MACE-MPA-0 (machine-learned potential) gives LaPdNi₄ (space group Cmmm, No. 65) a VRH shear modulus G of 53.60 GPa, a polycrystalline Young's modulus (Hill) of 139.4 GPa, a VRH Poisson's ratio of 0.301, an aggregate compressional wave velocity V_P of 4.665 km s⁻¹, a polycrystalline transverse sound velocity of 2.490 km s⁻¹ and a Debye temperature (elastic) of 333.1 K.

PET-OMat-S+D3(BJ) (machine-learned potential) predicts that RbMg₄P₂As (space group P4/mmm, No. 123) has a VRH shear modulus G of 21.53 GPa, a polycrystalline Young's modulus (Hill) of 53.96 GPa, an elastic constant C11 of 92.59 GPa, an elastic constant C12 of 17.37 GPa, an elastic constant C13 of 12.87 GPa and an elastic constant C33 of 62.67 GPa.

PET-OMat-S (machine-learned potential) predicts that Ni₂MnCu (space group C2/c, No. 15) (remark: not the ground state) has a VRH shear modulus G of 62.91 GPa, a polycrystalline Young's modulus (Hill) of 164.5 GPa, a frequency of the highest optical mode at Γ in the computed cell of 290.2 cm^-1, a VRH Poisson's ratio of 0.308, an aggregate compressional wave velocity V_P of 5.186 km s⁻¹ and a polycrystalline transverse sound velocity of 2.734 km s⁻¹.

DFT-PBEsol predicts that ZnInAsSe (space group R3m, No. 160) has a VRH shear modulus G of 25.84 GPa, a polycrystalline Young's modulus (Hill) of 67.51 GPa, an elastic constant C11 of 98.09 GPa, an elastic constant C12 of 40.90 GPa, an elastic constant C13 of 34.81 GPa and an elastic constant C33 of 106.1 GPa.

MACE-MPA-0 (machine-learned potential) gives In₃WTe₂ (space group I4/mmm, No. 139) (remark: doubtful: the cell is unstable against strain in DFT) a VRH shear modulus G of 13.76 GPa, a polycrystalline Young's modulus (Hill) of 37.09 GPa, an elastic constant C11 of 75.45 GPa, an elastic constant C12 of 69.12 GPa, an elastic constant C13 of 19.42 GPa and an elastic constant C33 of 43.25 GPa.

DFT-PBEsol gives In2AlGaB2As6 (space group P1) a VRH shear modulus G of 45.68 GPa, a polycrystalline Young's modulus (Hill) of 114.7 GPa, a VRH Poisson's ratio of 0.255, an empirically estimated Vickers hardness of 6.898 GPa and an aggregate compressional wave velocity V_P of 5.114 km s⁻¹.

PET-OMAD-S (machine-learned potential) gives MgGaAl (space group Imma, No. 74) a VRH shear modulus G of 15.52 GPa, a polycrystalline Young's modulus (Hill) of 42.73 GPa, a VRH Poisson's ratio of 0.377, an aggregate compressional wave velocity V_P of 4.646 km s⁻¹, a polycrystalline transverse sound velocity of 2.064 km s⁻¹ and a Debye temperature (elastic) of 262.7 K.

PET-OMAD-S (machine-learned potential) gives CaMgSe₂ (space group R3̄m, No. 166) a VRH shear modulus G of 34.99 GPa, a polycrystalline Young's modulus (Hill) of 86.08 GPa, an elastic constant C11 of 97.15 GPa, an elastic constant C12 of 29.56 GPa, an elastic constant C13 of 31.82 GPa and an elastic constant C33 of 97.90 GPa.

Stillinger-Weber (force field) predicts that ordered Cd₀.₂Zn₀.₈Se₀.₂Te₀.₈ (space group R3m, No. 160) has a VRH shear modulus G of 22.00 GPa, a polycrystalline Young's modulus (Hill) of 58.06 GPa, an elastic constant C11 of 81.56 GPa, an elastic constant C12 of 38.51 GPa, an elastic constant C13 of 37.54 GPa and an elastic constant C33 of 92.60 GPa.

SevenNet-l3i5 (machine-learned potential) predicts that ordered MgZn₀.₅Cd₀.₅HfO₄ (space group Imm2, No. 44) has a VRH shear modulus G of 52.64 GPa, a polycrystalline Young's modulus (Hill) of 138.9 GPa, a VRH Poisson's ratio of 0.320, an aggregate compressional wave velocity V_P of 5.446 km s⁻¹, a polycrystalline transverse sound velocity of 2.804 km s⁻¹ and a Debye temperature (elastic) of 401.7 K.

PET-MAD-S 1.6 (machine-learned potential) predicts that YPt₃Ge (space group P4mm, No. 99) has a VRH shear modulus G of 45.55 GPa, a polycrystalline Young's modulus (Hill) of 121.4 GPa, an elastic constant C11 of 188.3 GPa, an elastic constant C12 of 96.20 GPa, an elastic constant C13 of 84.06 GPa and an elastic constant C33 of 181.4 GPa.

BEEF-vdW gives ordered Sn₀.₅Ge₀.₅Se₂ (space group C2/m, No. 12) a VRH shear modulus G of 12.42 GPa, a polycrystalline Young's modulus (Hill) of 30.78 GPa and a VRH Poisson's ratio of 0.239.